Simulation summary

| Compound | Space group | System | Functional | Remark | Formation energy [eV per atom] |
|---|---|---|---|---|---|
| tetragonal SrRhNiBiSb | No. 129 | (1,1) superlattice | SevenNet-l3i5 (machine-learned potential) | - | -0.5 |
| hexagonal LuCuSi | No. 194 | - | rMS-RPBEl | doubtful: it includes the strain energy of another functional's geometry | -0.6 |
| orthorhombic TaIr₅ | No. 65 | - | r2SCAN | - | -0.5 |
| tetragonal HfZrTa₂Ge₂ | No. 107 | - | PBEsol | - | -0.7 |
| rhombohedral Ta₂GaC | No. 160 | - | vdW-DF3-opt1 | doubtful: it includes the strain energy of another functional's geometry | -0.6 |
| rhombohedral AcHFI | No. 160 | - | rVV10 | - | -2.3 |
| tetragonal NiZnGa | No. 131 | - | PET-OMat-S (machine-learned potential) | - | -0.3 |
| orthorhombic ZrNbCN | No. 51 | - | SevenNet-0 (machine-learned potential) | - | -1.0 |
| tetragonal CaCdGa₃ | No. 119 | - | HSE06 | doubtful: it includes the strain energy of another functional's geometry | -0.3 |
| cubic BaPbO₃ | No. 221 | - | PBEsol | - | -1.7 |
| orthorhombic BeMgCdSSe₂ | No. 25 | (1,1) superlattice | r2SCAN | - | -1.0 |
| trigonal Sn₂ZnCdTe₄ | No. 156 | (2,2) superlattice | rev-vdW-DF2 | - | -0.2 |
| monoclinic Pb₃SnSeSTe₂ | No. 6 | (2,2) superlattice | WC | doubtful: it includes the strain energy of another functional's geometry | -0.4 |
| trigonal Ni₂Ga₂Al | No. 164 | - | r2SCAN-L | doubtful: it includes the strain energy of another functional's geometry | -0.5 |
| MnAsTe2 | P-3m1 | 3 + 3 superlattice | PBEsol | - | 0.1 |
| cubic ordered Ta₀.₅Nb₀.₅Cr₂ | No. 216 | - | SevenNet-l3i5 (machine-learned potential) | - | -0.1 |
| LaPdAlGa | C2/m | 2 + 2 superlattice | r2SCAN | - | -0.8 |
| orthorhombic TiNiSi | No. 62 | - | PET-OMat-S (machine-learned potential) | - | -0.8 |
| rhombohedral TiVN₂ | No. 166 | (1,1) superlattice | PBEsol | - | -1.6 |
| tetragonal MgCoPtIn | No. 123 | (2,2) superlattice | r2SCAN | - | -0.3 |
| orthorhombic MoWIrPt₅ | No. 38 | (1,1) superlattice | PBEsol | - | -0.2 |
| Mg2Zn2S2SeTe | Pm | 2 + 2 superlattice | r2SCAN | - | -1.1 |
| monoclinic ordered InSe₀.₅S₀.₅ | No. 10 | (1,1) superlattice | PBEsol+D3 | doubtful: it relaxed to a cell whose proportions differ from the given one's by over 8% | -0.6 |
| trigonal Pd₂Ga₃ | No. 164 | - | r2SCAN | - | -0.5 |
| orthorhombic AgBi | No. 51 | - | WC | doubtful: it includes the strain energy of another functional's geometry | 0.1 |
| trigonal Mg₄NiPdAl₂ | No. 164 | (2,2) superlattice | HSE06 | - | -0.4 |
| tetragonal MgLa₂CoCd | No. 123 | - | mBEEF | - | -0.2 |
| Fe2CoNi | Pmmm | - | LDA | doubtful | 0.0 |
| tetragonal MnCo₃Ga₄ | No. 123 | - | MS2 | doubtful | -0.3 |
| trigonal Na₂SrSeS | No. 164 | (4,4) superlattice | r2SCAN | - | -1.7 |
| orthorhombic YCo₂Ge | No. 63 | - | HSE06 | doubtful: it includes the strain energy of another functional's geometry | -0.3 |
| CuRuAl2 | P4/mmm | 1 + 1 superlattice | PET-OMat-S (machine-learned potential) | - | -0.5 |